DFT results

We ran DFT-PBE on the neutral lead vacancy in Ca$_3$Pb$_{12}$Sr (space group #229) (simulation box of 32 atoms) (remark: doubtful) and found that its density of states N(E) averaged over approximately E$_F$ ± 0.4 eV is 0.551 states/eV per atom.
We ran DFT-PBEsol on iron-site nickel (4-fold site) in Ag$_3$Co$_3$Fe$_2$ (space group #99) (with 25% nickel) and found that its density of states N(E) averaged over approximately E$_F$ ± 0.4 eV is 0.862 states/eV per atom, its spin polarization P close to the Fermi level is -60.45 %, its total spin moment per cell is 18.51 μ_B and its maximum atom-resolved spin moment is 2.867 μ_B.
When silicon-site antimony (site 2 of 2) in Si$_4$TaTi$_3$ (space group #47) (site fraction 1/16) is calculated with DFT (r2SCAN), the density of states N(E) averaged over approximately E$_F$ ± 0.4 eV is 0.536 states/eV per atom.
We ran DFT-PBEsol on the neutral zinc vacancy (next to 2 Cd, 2 Li, 6 Pt and 2 Zn) in CdLiPt$_3$Zn$_3$ (space group #115) (simulation box of 32 atoms) and found that its density of states N(E) averaged over approximately E$_F$ ± 0.4 eV is 0.338 states/eV per atom.
When Pb substituting for Bi (4-fold site) in Pt2Bi3 (space group P63/mmc) (16.7% Pb) is calculated with DFT-PBEsol, the density of states N(E) averaged over approximately E$_F$ ± 0.4 eV is 0.502 states/eV per atom.
We ran DFT (r2SCAN) on Nb substituting for Mo in Ti3MoSi4 (space group Pmmm) (under -1.5% of biaxial strain in the (010) plane (on the ordered crystal's own axes), 1 in 4) and found that its density of states N(E) averaged over approximately E$_F$ ± 0.4 eV is 0.538 states/eV per atom.
We ran PBE+D3(BJ) on S$_2$Se$_2$TaW (space group #187) (remark: doubtful: the average over energy may be far from the value at the Fermi level itself, and can even change the other way) and found that its density of states N(E) averaged over approximately E$_F$ ± 0.4 eV is 0.359 states/eV per atom.
We ran DFT-PBE on aluminum-site zinc in 211 MAX phase AlCTi$_2$ (with 25% zinc) and found that its density of states N(E) averaged over approximately E$_F$ ± 0.4 eV is 0.490 states/eV per atom.
We ran DFT-PBEsol on C$_2$NbTa (space group #166) and found that its density of states N(E) averaged over approximately E$_F$ ± 0.4 eV is 0.340 states/eV per atom.
When HfS$_2$SnTe$_2$ (space group #156) (-0.5% biaxial strain in the (0001) plane) is calculated with r2SCAN+rVV10, the density of states N(E) averaged over approximately E$_F$ ± 0.4 eV is 0.247 states/eV per atom.
When Ta substituting for Ti in ZrTiCoSi2 (space group I-4m2) (20% Ta) is calculated with DFT-PBE, the density of states N(E) averaged over approximately E$_F$ ± 0.4 eV is 0.817 states/eV per atom, the spin polarization P close to the Fermi level is 19.35 %, the total spin moment per cell is 6.285 μ_B and the maximum atom-resolved spin moment is 0.818 μ_B.
When silicon-site germanium (site 1 of 4) in NbSi$_4$Ti$_2$Zr (space group #6) (with 25% germanium) is calculated with DFT (r2SCAN), the density of states N(E) averaged over approximately E$_F$ ± 0.4 eV is 0.406 states/eV per atom.
We ran DFT-PBEsol on silicon-site tin in ditantalum silicide (Ta$_2$Si) (space group #140) (with 12.5% tin) and found that its density of states N(E) averaged over approximately E$_F$ ± 0.4 eV is 0.608 states/eV per atom.
We ran LAK on silver-site lithium (next to 4 Ag and 8 In) in Ag$_3$In$_2$Sn (space group #123) (with 8.33% lithium) and found that its density of states N(E) averaged over approximately E$_F$ ± 0.4 eV is 0.303 states/eV per atom.
When InTl (space group #166) is calculated with DFT-PBE (remark: doubtful), the density of states N(E) averaged over approximately E$_F$ ± 0.4 eV is 0.698 states/eV per atom.
When niobium-site bismuth (site 1 of 3) in N$_6$Nb$_5$Ta (space group #155) (with 20% bismuth) is calculated with revPBE, the density of states N(E) averaged over approximately E$_F$ ± 0.4 eV is 0.327 states/eV per atom.
We ran DFT-PBEsol on antimony-site silicon in Au$_5$Sb (space group #155) (site fraction 1/4) (remark: doubtful) and found that its density of states N(E) averaged over approximately E$_F$ ± 0.4 eV is 0.289 states/eV per atom.
When sulfur-site chlorine (site 5 of 6) in HfNbS$_6$Sn (space group #156) (site fraction 1/24) is calculated with PBE+D3(BJ) (remark: doubtful: the average over energy may be far from the value at the Fermi level itself, and can even change the other way), the density of states N(E) averaged over approximately E$_F$ ± 0.4 eV is 0.228 states/eV per atom.
We ran DFT-PBE on RuSn$_2$ (space group #140) and found that its density of states N(E) averaged over approximately E$_F$ ± 0.4 eV is 0.629 states/eV per atom.
We ran DFT (r2SCAN) on Al$_6$NbTa (space group #65) and found that its density of states N(E) averaged over approximately E$_F$ ± 0.4 eV is 0.138 states/eV per atom.
When FeHSe$_2$ (space group #58) (+0.8% biaxial strain in the (001) plane, indexed on the ordered cell) is calculated with DFT (r2SCAN) (remark: doubtful: the average over energy may be far from the value at the Fermi level itself, and can even change the other way), the density of states N(E) averaged over approximately E$_F$ ± 0.4 eV is 0.323 states/eV per atom and the spin polarization P close to the Fermi level is -25.75 %.
We ran rev-vdW-DF2 on zirconium-site tantalum in PtS$_2$Se$_2$Zr (space group #156) (site fraction 1/4) and found that its density of states N(E) averaged over approximately E$_F$ ± 0.4 eV is 0.215 states/eV per atom.
When the neutral osmium vacancy in EuOs$_4$Sb$_{12}$ (space group #204) (simulation box of 34 atoms) is calculated with DFT-PBE (remark: doubtful), the density of states N(E) averaged over approximately E$_F$ ± 0.4 eV is 0.473 states/eV per atom and the spin polarization P close to the Fermi level is 32.48 %.
When NbTa (space group #221) is calculated with DFT-PBEsol, the density of states N(E) averaged over approximately E$_F$ ± 0.4 eV is 1.323 states/eV per atom and the ΔE$_{mix}$ vs. Im$\bar{3}$m Nb and Im$\bar{3}$m Ta is -3.078 meV atom⁻¹.
When indium-site tin (next to 4 Au, 2 Hf, 4 In and 2 Zr) in Au$_6$HfIn$_6$Zr$_3$ (space group #121) (with 8.33% tin) is calculated with optB88-vdW, the density of states N(E) averaged over approximately E$_F$ ± 0.4 eV is 0.615 states/eV per atom.
We ran vdW-DF-cx on oxygen-site arsenic (site 1 of 3) in Ir$_3$O$_8$W (space group #65) (site fraction 1/16) and found that its density of states N(E) averaged over approximately E$_F$ ± 0.4 eV is 0.402 states/eV per atom.
We ran DFT-PBE on Zr4C3N (space group Pm-3m) and found that its density of states N(E) averaged over approximately E$_F$ ± 0.4 eV is 0.212 states/eV per atom.
When C$_6$NbSi$_5$ (space group #156) is calculated with GFN1-xTB (tight binding), the density of states N(E) averaged over approximately E$_F$ ± 0.4 eV is 0.271 states/eV per atom.
We ran DFT-PBEsol on the neutral tellurium vacancy (next to 4 In and 2 Li) in lithium indium telluride (LiInTe$_2$) (space group #123) (simulation box of 32 atoms) (remark: doubtful) and found that its density of states N(E) averaged over approximately E$_F$ ± 0.4 eV is 0.397 states/eV per atom.
We ran DFT-PBEsol on B2 RuTi and found that its density of states N(E) averaged over approximately E$_F$ ± 0.4 eV is 0.289 states/eV per atom.
When a neutral single vacancy in rhombohedral antimony (space group #166) (simulation box of 32 atoms) is calculated with DFT-PBEsol, the density of states N(E) averaged over approximately E$_F$ ± 0.4 eV is 0.365 states/eV per atom.
When C$_2$SiW (space group #160) is calculated with vdW-DF-cx, the density of states N(E) averaged over approximately E$_F$ ± 0.4 eV is 0.400 states/eV per atom.